SrMg6AlIn [P4mm] | GGA-PBEsol | speed of sound (longitudinal, polycrystalline) 4.865 km/s | transverse acoustic velocity v_T in polycrystalline form 2.714 km/s | Debye characteristic temperature from elastic data 309.2 K
cubic LaYInGa [No. 216] | MACE-MPA-0 (machine-learned potential) | speed of sound (longitudinal, polycrystalline) 3.576 km/s | transverse acoustic velocity v_T in polycrystalline form 1.780 km/s | Debye characteristic temperature from elastic data 198.1 K
ZrRhSb [F-43m] | r²SCAN | speed of sound (longitudinal, polycrystalline) 5.359 km/s | transverse acoustic velocity v_T in polycrystalline form 2.871 km/s | Debye characteristic temperature from elastic data 347.0 K
cubic zirconium(IV) selenide (ZrSe2) [No. 227] | GGA-PBEsol | speed of sound (longitudinal, polycrystalline) 3.508 km/s | transverse acoustic velocity v_T in polycrystalline form 2.052 km/s | Debye characteristic temperature from elastic data 231.9 K
monoclinic Ge3Sn3Si2 [No. 8] | SevenNet-l3i5 (machine-learned potential) | speed of sound (longitudinal, polycrystalline) 4.224 km/s | transverse acoustic velocity v_T in polycrystalline form 2.095 km/s | Debye characteristic temperature from elastic data 234.7 K
rhombohedral NbW3Pt2Al6 [No. 160] | GGA-PBEsol | speed of sound (longitudinal, polycrystalline) 5.726 km/s | transverse acoustic velocity v_T in polycrystalline form 3.331 km/s | Debye characteristic temperature from elastic data 448.7 K
orthorhombic YScPd2 [No. 71] | PET-OMAD-S (machine-learned potential) | speed of sound (longitudinal, polycrystalline) 4.223 km/s | transverse acoustic velocity v_T in polycrystalline form 1.840 km/s | Debye characteristic temperature from elastic data 231.3 K
monoclinic BaSrTl4S4 [No. 10] | rVV10 | speed of sound (longitudinal, polycrystalline) 2.862 km/s | transverse acoustic velocity v_T in polycrystalline form 1.607 km/s | Debye characteristic temperature from elastic data 169.6 K
FeCoNi3Pt3 [C2/m] | HSE | speed of sound (longitudinal, polycrystalline) 4.433 km/s | transverse acoustic velocity v_T in polycrystalline form 2.158 km/s | Debye characteristic temperature from elastic data 303.8 K
NaCl-type potassium iodide | AM05 | speed of sound (longitudinal, polycrystalline) 2.432 km/s | transverse acoustic velocity v_T in polycrystalline form 1.373 km/s | Debye characteristic temperature from elastic data 127.3 K [experimental value: longitudinal speed of sound 2.496 km/s (NaCl structure, polycrystal, derived from elastic constants and density, VRH average), transverse speed of sound 1.375 km/s (rock salt, single crystal, 300 K, Hill average of single-crystal constants, ultrasonic pulse), Debye temperature 132 K (rocksalt, calorimetric, low-temperature limit)]
trigonal Ga6AsN5 [No. 157] | r²SCAN | speed of sound (longitudinal, polycrystalline) 6.862 km/s | transverse acoustic velocity v_T in polycrystalline form 3.918 km/s | Debye characteristic temperature from elastic data 552.4 K
HfVSn2O8 [Immm] | HISS | speed of sound (longitudinal, polycrystalline) 7.444 km/s | transverse acoustic velocity v_T in polycrystalline form 4.000 km/s | Debye characteristic temperature from elastic data 590.7 K
monoclinic Ca4MgCdP2As2 [No. 8] | GGA-PBEsol | speed of sound (longitudinal, polycrystalline) 5.132 km/s | transverse acoustic velocity v_T in polycrystalline form 2.998 km/s | Debye characteristic temperature from elastic data 343.4 K
orthorhombic TiHf2NbO8 [No. 65] | GGA-PBEsol | speed of sound (longitudinal, polycrystalline) 6.885 km/s | transverse acoustic velocity v_T in polycrystalline form 3.633 km/s | Debye characteristic temperature from elastic data 531.2 K
antiperovskite Fe3PtN | PET-OMat-S (machine-learned potential) | speed of sound (longitudinal, polycrystalline) 4.851 km/s | transverse acoustic velocity v_T in polycrystalline form 2.356 km/s | Debye characteristic temperature from elastic data 349.1 K
monoclinic Mg2Cd2S2TeSe [No. 6] | GGA-PBEsol | speed of sound (longitudinal, polycrystalline) 4.096 km/s | transverse acoustic velocity v_T in polycrystalline form 1.880 km/s | Debye characteristic temperature from elastic data 210.8 K
Mg3LuSc2N3O3 [C2/m] | HISS | speed of sound (longitudinal, polycrystalline) 8.465 km/s | transverse acoustic velocity v_T in polycrystalline form 5.230 km/s | Debye characteristic temperature from elastic data 774.4 K
cubic Rh3Sn [No. 221] | PET-OMAD-S (machine-learned potential) | speed of sound (longitudinal, polycrystalline) 5.349 km/s | transverse acoustic velocity v_T in polycrystalline form 2.767 km/s | Debye characteristic temperature from elastic data 375.0 K
monoclinic In2AlGa2P4As [No. 8] | PET-OMAD-S (machine-learned potential) | speed of sound (longitudinal, polycrystalline) 5.162 km/s | transverse acoustic velocity v_T in polycrystalline form 2.830 km/s | Debye characteristic temperature from elastic data 332.1 K
cubic RuFeAl2 [No. 225] | PET-OMat-S (machine-learned potential) | speed of sound (longitudinal, polycrystalline) 6.429 km/s | transverse acoustic velocity v_T in polycrystalline form 3.243 km/s | Debye characteristic temperature from elastic data 462.2 K
monoclinic MnFeS3 [No. 11] | GGA-PBEsol | speed of sound (longitudinal, polycrystalline) 5.365 km/s | transverse acoustic velocity v_T in polycrystalline form 3.333 km/s | Debye characteristic temperature from elastic data 452.3 K
orthorhombic Nb3V3C4 [No. 38] | GGA-PBEsol | speed of sound (longitudinal, polycrystalline) 7.871 km/s | transverse acoustic velocity v_T in polycrystalline form 4.343 km/s | Debye characteristic temperature from elastic data 656.3 K
orthorhombic Nb2TiVO8 [No. 44] | GGA-PBEsol | speed of sound (longitudinal, polycrystalline) 8.091 km/s | transverse acoustic velocity v_T in polycrystalline form 4.279 km/s | Debye characteristic temperature from elastic data 641.2 K
cubic MnIrSn [No. 216] | PET-OMat-S (machine-learned potential) | speed of sound (longitudinal, polycrystalline) 3.697 km/s | transverse acoustic velocity v_T in polycrystalline form 1.421 km/s | Debye characteristic temperature from elastic data 178.8 K
cubic francium astatide (FrAt) [No. 221] | PET-MAD-S 1.6 (machine-learned potential) | speed of sound (longitudinal, polycrystalline) 1.418 km/s | transverse acoustic velocity v_T in polycrystalline form 0.897 km/s | Debye characteristic temperature from elastic data 75.01 K
Al2Ga4P5As [P1] | r²SCAN | speed of sound (longitudinal, polycrystalline) 6.487 km/s | transverse acoustic velocity v_T in polycrystalline form 3.792 km/s | Debye characteristic temperature from elastic data 455.7 K
triclinic InGaAl4P6 [No. 1] | r²SCAN | speed of sound (longitudinal, polycrystalline) 6.987 km/s | transverse acoustic velocity v_T in polycrystalline form 3.982 km/s | Debye characteristic temperature from elastic data 475.9 K
tetragonal Ir2CoZn [No. 99] | GGA-PBEsol | speed of sound (longitudinal, polycrystalline) 5.005 km/s | transverse acoustic velocity v_T in polycrystalline form 2.772 km/s | Debye characteristic temperature from elastic data 391.9 K
rhombohedral CoPt3Al4 [No. 146] | GGA-PBEsol | speed of sound (longitudinal, polycrystalline) 5.056 km/s | transverse acoustic velocity v_T in polycrystalline form 2.505 km/s | Debye characteristic temperature from elastic data 348.6 K
orthorhombic TaMoRh8 [No. 65] | GGA-PBEsol | speed of sound (longitudinal, polycrystalline) 6.045 km/s | transverse acoustic velocity v_T in polycrystalline form 3.340 km/s | Debye characteristic temperature from elastic data 459.2 K
In3Al2GaSb6 [P31m] | MACE-MPA-0 (machine-learned potential) | speed of sound (longitudinal, polycrystalline) 3.791 km/s | transverse acoustic velocity v_T in polycrystalline form 2.039 km/s | Debye characteristic temperature from elastic data 211.5 K
monoclinic Rb3NbSeSTe2 [No. 8] | GGA-PBEsol | speed of sound (longitudinal, polycrystalline) 2.213 km/s | transverse acoustic velocity v_T in polycrystalline form 1.044 km/s | Debye characteristic temperature from elastic data 104.1 K